Calculated properties

crystal; space group; case; functional; remark; result
H_O in a-InZnO (In:Zn = 2:1); -; charge +1, with H bonded to In at 1.87 Å, In at 1.99 Å, and 2.45 Å from the nearest O; r²SCAN; "a learned potential made the glass; this method's wavenumbers just missed their lab check"; "frequency of the highest harmonic H mode 1543 cm^-1; QTAIM charge of H -0.48 e"
amorphous phase of InGaZnO₄ (270 K/ps quench); -; "O atom (bonded to 1 In, 1 Ga and 1 Zn; 3.46 Å from the defect) at interstitial H (charge -1; as a hydroxyl; nearest metals Zn at 2.5 Å, Ga at 2.6 Å, Zn at 2.6 Å, Ga at 2.8 Å and In at 2.8 Å)"; HSE06 on r²SCAN geometries; "such values missed their lab check; a learned potential made the glass; it may ionize in a larger cell; metals trap two of the electrons, and in HSE06 such forms are almost never as stable as charge +1"; ¹⁷O quadrupole coupling constant (C_Q) 5.37 MHz
aqueous cleavage of the B-N bond of B(OH)2-NHBH2 (a cluster model of boron nitride) by acid hydrolysis with H3O⁺; -; 3 further explicit waters, etchant at 1 mol/L, associative path; ωB97M-V/SMD//B3LYP-D4; "this method missed its lab check; probably too high, as the hydronium must stay beside the bond"; "in vacuo electronic energy contribution to the free energy of activation at 25 °C 42.2 kJ/mol; continuum solvation term of the activation Gibbs energy ΔG‡ at 25 °C -0.2 kJ/mol; ZPE correction to the activation free energy at 25 °C 3.9 kJ/mol; thermal enthalpy part of the Gibbs energy barrier at 25 °C -5.1 kJ/mol; entropic barrier −TΔS‡ at 25 °C 62.7 kJ/mol"
solid Sr(C9H23N3)(C2H12B2N)2 (C9H23N3 has SMILES CN(C)CCN(C)CCN(C)C, C2H12B2N has SMILES [BH3-][N+]([BH3-])(C)C); -; molecular crystal, space group P21/c, 4 formula units per primitive cell, hypothetical packing copied from the Ba analogue; rev-vdW-DF2; "this method missed its lab check on differences between like compounds; this functional's sublimation energies depend on the pseudopotentials"; "energy of sublimation in the static-lattice approximation 151.2 kJ/mol; sublimation enthalpy at 298 K, estimated as the static lattice energy magnitude minus 2RT 146.3 kJ/mol; cohesive energy of the crystal relative to unrelaxed molecules 158.2 kJ/mol; negative of the monomer deformation energy in the crystal (−E_def) -7.0 kJ/mol"
Si2N2O; Cmc21; F on O's site next to P on Si's site, charge 0; r²SCAN; -; "Si Bader charge (one atom, 5.3 Å from the defect center) 3.13 e; N Bader charge (one atom, 6.6 Å from the defect center) -2.31 e"
silicon carbide (SiC); P6₃mc; Ti_Si at the Si core of the basal-plane 90° Shockley partial dislocation, 4H polytype, Burgers vector 1/3⟨1-100⟩, line along ⟨11-20⟩, glide plane (0001), core structure: glide set, with the double-period reconstruction, one defect per 12.3 Å of line; HSE06 on r²SCAN geometries; the same calculation in r2SCAN missed its lab check in Si; E_b to the dislocation (q = 0, E_b > 0 attractive) 0.86 eV
α-cristobalite SiO₂(101) surface with 2.4 OSi(CH3)3 and 2.4 OH groups per nm²; -; "O atom (in C2H4O; bonded to C, and to Si of the surface; accepting an H bond from O) of reacted MeCHO (turned into C3H7O (with CH3 from the slab, on Si)), coverage 0.61 per nm²"; PBEsol ΔSCF on r²SCAN+rVV10 geometries; "its lab check passed, but had no case like this; one of several forms of this termination; other products may be lower"; "O 1s binding energy (referenced to the vacuum level of the adsorbate-free surface, calibrated to one measured line) 537.02 eV; O 1s CLS relative to the substrate component -0.21 eV"
gas-phase oxidative addition WCp2 + HCl → WHCp2Cl; -; -; PW6B95-D3(BJ)//ωB97X-D3(BJ); "the same calculation in ωB97M-V missed its lab check on activation energies; strong spin-orbit coupling is left out"; activation enthalpy at 298 K relative to the separated reactants on the singlet surface 8.6 kJ/mol
bare Mo(110); -; "C atom (in C4H10AlO; bonded to 3 H and Al) of reacted AlMe2(OiPr) (split into C4H10AlO (on Mo) and CH3 (on Mo)), coverage 0.89 per nm²"; RPBE ΔSCF on r²SCAN+rVV10 geometries; "its lab check passed, but had no case like this; other products may be lower; the hole is probably overscreened in this small cell; a charge-transfer final state, so the main line may lie higher"; C 1s BE (vs. E_F, one-point calibration to experiment) 283.83 eV
diamond cubic silicon; Fd3̄m; Nb at an interstitial site, charge 0, spin 1/2, about C3v symmetry, nucleus: Si with 4 Si at 2.36 Å, 5.93 Å from the atom with the most spin, mean of 3 alike; DD-PBE0 on HSE06 geometries; sensitive to the k-mesh; integrated spin magnetization in the atom's Voronoi volume 0.007 electrons
gaseous B(OEt); -; name: ethoxoboron; ωB97M-V//ωB97X-D3(BJ); -; "proportion of B 2s character in the extra electron's orbital at the fragmented anion geometry 62 %; proportion of B 2p character in the extra electron's orbital at the fragmented anion geometry 25 %; proportion of O 2p character in the extra electron's orbital at the fragmented anion geometry 5 %; excess-electron MO character beyond the occupied free-atom AO shells in the dissociated anion 8 %; r.m.s. radius of the captured electron's orbital in the anion after dissociation 1.4 Å"
wurtzite GaN with In on 33.3% of the cation sites; -; (0001) film at -2% biaxial strain, one quasi-random Ga32In16N48 cell; r²SCAN; not checked against measurements; open-circuit LA velocity along c, v_L^D 7.43 km/s
AlCl₃ on clean α-Al₂O₃(0001); -; coverage 0.73 per nm², intact; HSE06-D3//r²SCAN+rVV10; "not checked against measurements; counts from the monomer, though the vapour can be largely dimers"; ΔE_ads (negative means binding) -5.88 eV
the reaction CoCp2* → Co(cyclo[CCHCHCHCH])(Cp)* + H* on Co/Si-terminated CoSi(100) precovered with 20.5 Co per nm²; -; 1.56 nm² cell; harmonic transition-state theory on rev-vdW-DF2; "this method missed its lab check on clean surfaces' barriers; it may split as it lands; may be too fast, as any rise to the separated fragments isn't counted"; "log10 of the forward rate constant in s⁻¹ at 200 °C 10.8; log10 of the forward rate constant in s⁻¹ at 300 °C 11.2; log10 of the forward rate constant in s⁻¹ at 400 °C 11.5"
intermediate in the gas-phase ligand-exchange reaction VOCl₃ + BH₃ → VH(O)Cl₂ + BH₂Cl; -; singlet, with both the old and the new bonds; ωB97X-D3(BJ); -; "B–Cl distance (bond formed in the reaction) 1.90 Å; B–Cl Mayer BO (bond made in the reaction) 0.77"
boron carbide (B₄C); Cm; Cl-for-C substitution, on the 2a site with 4 B neighbours at a mean 1.56 Å; DD-RSH-CAM; the carriers may be the host's own; minimum stable charge state -2 e